Simulation summary

- amorphous Ga-Zn oxide (Ga:Zn = 1:1), Ga atom (neighbours O at 1.80, 1.83 and 1.89 Å; H at 1.65 Å; nearest metal Zn at 3.11 Å; 1.65 Å from the defect) at an O vacancy holding one H (charge -1; as H on metal; the missing O was bonded to 2 Ga and 2 Zn; nearest metals Ga at 1.7 Å, Zn at 2.1 Å, Ga at 2.3 Å, Zn at 2.4 Å and Zn at 2.8 Å): HSE06 on r²SCAN geometries (remark: such values missed their lab check; a learned potential made the glass; it may ionize in a larger cell; metals trap two of the electrons) nuclear quadrupole coupling constant C_Q of ⁷¹Ga 19.0 MHz, η$_{Q}$ 0.66
- (111)-oriented TiN with one NH on every N site of the next growth layer, F atom (bonded to Ti of the surface; accepting an H bond from N; one of 2 alike) of reacted SF6 (split into F4S (with no bond to the surface) and 2 × F (on Ti)), coverage 1.08 per nm²: PBEsol ΔSCF on r²SCAN+rVV10 geometries (remark: not checked against measurements; an idealized termination; other products may be lower) ΔBE(F 1s) vs. F bonded to S in SF$_{6}$(g) (adsorbate-free surface work function Φ added) -8.24 eV
- α-cristobalite SiO2(101) with 4.9 single silanols per nm², reaction O-SiH2I* + N2O → O-SiHI(OH)* + N2 (oxidant's insertion; following O-H* + SiH2I2 → O-SiH2I* + HI; the grafted Si is bonded to one O of the surface), 1.63 nm² cell: HSE06-D3(BJ)//r²SCAN+rVV10 with a ωB97M-V cluster correction (remark: not checked against measurements) adsorption energy E$_{ads}$ of the reactant (negative = exothermic) -0.30 eV, reaction energy from separated reactants to separated products -4.73 eV, reaction energy from isolated reactants to adsorbed products (before desorption) -4.86 eV, ΔE for desorption of the volatile product 0.13 eV
- α-Al$_{2}$O$_{3}$ (0001) (hydroxylated, bridging OH: 15.3 nm⁻²), C atom (in a molecule with no bond to the surface; bonded to 3 H and Al; one of 3 alike) of intact adsorbed Al2Me6, coverage 0.73 per nm²: HSE06 ΔSCF on r²SCAN+rVV10 geometries (remark: its lab check passed, but had no case like this; partly dissociated, with a bond stretched by over 18%) C 1s binding energy (referenced to the vacuum level of the adsorbate-free surface, calibrated to one measured line) 287.42 eV
- isolated Co atom on Ir(111) precovered with 1/4 monolayer of O: r²SCAN+rVV10 (remark: this method missed its lab check on metal adatoms; the adatom is metastable, as it's lower once it enters or rearranges the surface; functionals disagree on its spin; the added element's arrangement is assumed) adsorption energy referenced to the isolated gas-phase atom (negative if bound) -3.837 eV
- hafnia [Pca2$_{1}$, #29], V$_{O}$-Si$_{Hf}$, charge -3, spin 1/2, on the O site with 3 Hf at a mean 2.10 Å, about C1 symmetry, nucleus: Hf with 7 O at 2.06 to 2.26 Å, 5.48 Å from the atom with the most spin: HSE06 (remark: hardly checked against measurements for such a metal; the electron may be partly the host's own; the orbital term is left out, and may be large; the isotropic part lacks core polarization) ¹⁷⁷Hf principal hyperfine coupling constant (smallest in magnitude) 19.2 MHz, ¹⁷⁷Hf principal hyperfine coupling constant (middle by magnitude) 19.9 MHz, ¹⁷⁷Hf principal hyperfine coupling constant (largest in magnitude) 21.6 MHz
- amorphous In-Ga oxide (In:Ga = 1:2), O atom (bonded to 1 In and 2 Ga; 3.85 Å from the defect) at interstitial H (charge +1; as a hydroxyl; nearest metals Ga at 2.6 Å, Ga at 2.6 Å, Ga at 2.7 Å, Ga at 3.1 Å and In at 3.3 Å): r2SCAN (remark: such values missed their lab check; a learned potential made the glass; includes a lasting rearrangement of the glass) C_Q(¹⁷O) 5.90 MHz, η$_{Q}$ 0.26
- F on O's site in amorphous Ga-Zn oxide (Ga:Zn = 5:1): HISS (remark: a learned potential made the glass; not checked against measurements) standard deviation over sites of the Fermi level, counted upwards from the conduction band minimum, at which the ion takes two electrons and parts into a neutral O vacancy and a distant ion (charge +1) 0.31 eV
- bare (110)-oriented Mo, band of the C-H stretch of CH bonded to two C and two Mo (4 modes per cell) at the reacting site after the step RuCp2 → Ru(C5H5)* + C5H5*, 1.1 nm² cell: r²SCAN+rVV10 (remark: such values missed their lab check in r2SCAN+rVV10; the product may have lower forms) intensity-weighted band center in the harmonic approximation 3127 cm-1, anharmonic frequency (Morse estimate) 2994 cm-1, vibrational wavenumber in the harmonic approximation with hydrogen exchanged for deuterium 2305 cm-1
- HfO$_{2}$:(Sc,V) in the polar Pca2₁ phase, on 3.12% and 3.12% of cation sites respectively, stress-free, one quasi-random Hf30ScVO64 cell, uniform polarization reversal with oxygen crossing the cation planes, through Pbcm: HSE06 on r²SCAN+rVV10 geometries (remark: not checked against measurements) ferroelectric switching barrier 191.4 meV per formula unit
- the aqueous cleavage of the Si-O bond of SiF3-OAl(OH)3⁻ (a cluster model of a silicate of Al) by HF, 3 further explicit waters, etchant at 1 mol/L, associative path: PBE0-D3(BJ)/SMD//B3LYP-D4 (remark: this method missed its lab check; the change with temperature is unreliable; the metal has fewer neighbors than in many solids, so may react far more easily than its film; the metal may hold too few waters; forms with a further bridge, which can be much lower, were left out) log10(k$_{Eyring}$/s⁻¹) per bond at 80 °C with 1 mol/L etchant 7.4
- amorphous 5:1:3 indium-gallium-zinc oxide, Ga atom (bonded to 4 O; to 5 O without the defect; 2.32 Å from the defect) at an O vacancy holding two H (charge +2; as one H on metal and a hydroxyl; the missing O was bonded to 2 In, 1 Ga and 1 Zn; nearest metals In at 2.2 Å, Zn at 2.2 Å, In at 2.3 Å, Ga at 2.3 Å and In at 3.4 Å): HSE06 on r²SCAN geometries (remark: such values missed their lab check; a learned potential made the glass) nuclear quadrupole coupling constant C_Q of ⁷¹Ga 33.4 MHz
- SiC(11$\bar{2}$0) (4H polytype, otherwise H-capped), band of the Si-H stretch of SiH bonded to three C (the lower in wavenumber of 2 such; one mode per cell) beside the reacting site before the step SiH4(g) → SiH3* + H* (at two bonded surface atoms (bare Si and bare C)), 1.1 nm² cell: r²SCAN+rVV10 harmonic vibrational wavenumber ν̃ 2136 cm-1, anharmonic frequency (Morse estimate) 2055 cm-1, vibrational wavenumber in the harmonic approximation with hydrogen exchanged for deuterium 1536 cm-1
- amorphous Ga-Zn-O with Ga:Zn = 1:5, Zn atom (bonded to 3 O; to 4 O without the defect; 2.43 Å from the defect) at an O vacancy holding one H (charge +1; as H on metal; the missing O was bonded to 5 Zn; nearest metals Zn at 2.1 Å, Zn at 2.1 Å, Zn at 2.4 Å, Zn at 2.4 Å and Zn at 2.8 Å): HSE06 on r²SCAN geometries (remark: such values missed their lab check; a learned potential made the glass) ⁶⁷Zn quadrupolar coupling constant C_Q 54.0 MHz
- amorphous In-Ga-Zn oxide (In:Ga:Zn = 1:4:1), O atom (bonded to 2 Ga and 1 Zn at 1.84 to 1.96 Å), defect-free, quenched sample 7: LAK on r²SCAN geometries (remark: such values missed their lab check; a learned potential made the glass; the sign means little, as η is near 1) C_Q(¹⁷O) -3.30 MHz
- indium gallium zinc oxide [R3m, #160], Ce$_{Zn}$ center, ordered model, charge +2, no free-carrier scattering, averaged over directions: PBEsol (partly with r²SCAN force constants) + T-matrix and Boltzmann transport (remark: the same calculation in r2SCAN missed its lab check on dopants that give free carriers; the defect's scattering is probably a little low; the real, disordered material conducts heat much less well) κ$_{lat}$(300 K) at a defect concentration of 1×10¹⁷ cm⁻³ 22.7 W/(m K), lattice thermal conductivity at room temperature for a defect concentration of 1 × 10¹⁸ cm⁻³ 22.4 W/(m K), phononic thermal conductivity at room temperature with 1 × 10¹⁹ defects per cubic centimetre 20.1 W/(m K), lattice heat conductivity for 1 × 10²⁰ defects per cubic centimetre at room temperature 13.5 W/(m K), k$_{L}$ (300 K, defect conc. 1e21 cm⁻³) 6.06 W/(m K)
- 2H-aluminum nitride, Co$_{Al}$ center, charge -2, spin 1, about C1 symmetry, nucleus: Co with 4 N at 2.06 to 2.14 Å, part of the defect and with the most spin: PBEsol on HSE06 geometries (remark: transition-metal guests' couplings missed their lab check; the orbital term is left out, and may be large) isotropic hyperfine coupling constant of ⁵⁹Co -108 MHz, ⁵⁹Co anisotropic HFCC T (A$_{∥}$ = a$_{iso}$ + 2T) -13.3 MHz
- cubic Y2O3 [Ia-3], Al on Y's site next to N on O's site, in its lowest form at each charge: HSE06 (remark: the supercell may bias an open shell's anisotropy; not checked against measurements) change in charged-state formation energy at E$_{F}$ = VBM, q = +2, hydrostatic ΔV/V = -1.5% -57 meV, change in charged-state formation energy at E$_{F}$ = VBM, q = +2, hydrostatic ΔV/V = +1.5% 37 meV, formation energy shift for q = +2 at E$_{F}$ = E$_{V}$ under -2% in-plane biaxial strain on (001), energetically preferred orientation -137 meV, formation energy shift for q = +2 at E$_{F}$ = E$_{V}$ under +2% in-plane biaxial strain on (001), energetically preferred orientation 66 meV, strain-induced shift in formation energy for the lowest-energy defect orientation, uniaxial stress along [110], -1% strain, q = +2, E$_{F}$ = E$_{VBM}$ -99 meV, strain-induced shift in formation energy for the lowest-energy defect orientation, uniaxial stress along [110], +1% strain, q = +2, E$_{F}$ = E$_{VBM}$ -38 meV
- OH/H-terminated Si(100)-(2×1) (one of each per dimer, all OH on the same side of the dimer row), Ti atom (in C4H12O4Ti; bonded to 4 O, and to O of the surface) of reacted Ti(OMe)4 (turned into C4H13O5Ti (with OH from the slab, on Si)), coverage 0.85 per nm²: HSE06 ΔSCF on r²SCAN+rVV10 geometries (remark: not checked against measurements; the surface is metastable, as it has a lower form; other products may be lower; less sure, as electrons probably drifted into a level that the hole pulls down; less sure for a transition metal in a compound) core-level Ti 2p3/2 binding-energy shift (relative to Ti bonded to 4 O in gaseous Ti(OMe)4) -1.04 eV
- cubic indium(III) oxide, Ti$_{In}$-Si$_{In}$, charge +2, on the In site with 6 O at 2.13 to 2.23 Å, atom: Si with 4 O at 1.68 to 1.69 Å, part of the defect: HSE06 ΔSCF on r²SCAN geometries (remark: such values missed their lab check; the frozen core may make Si's shifts 10 to 20% too large) Si 2p core-level shift with respect to Si_In in the +1 charge state -0.19 eV
- In on the As site near the interface of HfO$_{2}$ on In-terminated InAs(001), 8.2 Å into the InAs from interface 1, the upper cation-terminated (001) face of InAs against HfO2, at a site bonded to 4 In: r2SCAN (remark: one site in one model; one charge is only metastable; includes a wider rearrangement of the stack; not converged with the cell's size; the same calculation in HSE06 missed its lab check) thermodynamic charge transition level ε(+3/+2) referenced to the InAs valence band maximum -0.44 eV
- reaction TiI4(g) + 3/2 Si2H6(g) → TiSi2(s) + SiI4(g) + 9/2 H2(g): RPBE//rev-vdW-DF2 (remark: this method missed its lab check, putting depositions too far uphill) electronic reaction energy ΔE$_{r}$ 0.30 eV, Gibbs free energy of reaction at 200 °C and 1 bar partial pressure of each gas -1.12 eV, Gibbs free energy of reaction at 300 °C and 1 bar partial pressure of each gas -1.38 eV, Gibbs free energy of reaction at 400 °C and 1 bar partial pressure of each gas -1.65 eV
- HfO$_{2}$:(Ba,Ta) in the polar Pca2₁ phase, on 3.12% and 6.25% of cation sites respectively, stress-free, one quasi-random Hf29Ta2BaO64 cell, uniform polarization reversal through the tetragonal structure: r2SCAN (remark: not checked against measurements) energy of the switched state relative to the initial state, with the dopant sites unchanged -7.4 meV per formula unit, ferroelectric polarization P$_{s}$ along c, half of the total reversal 2P_s 51.5 μC/cm2
- copper [Fm$\bar{3}$m, #225], free-standing 1.07 nm thick (100) film, 6 atomic layers, with 7.8 N atoms/nm² adsorbed in an ordered layer on the top face: r2SCAN (remark: the adsorbed layer is unstable against desorbing as molecules) separation of atomic planes 1 and 2 from the top after relaxation 1.932 angstrom, separation of atomic planes 2 and 3 from the top after relaxation 1.799 angstrom, separation of atomic planes 3 and 4 from the top after relaxation 1.801 angstrom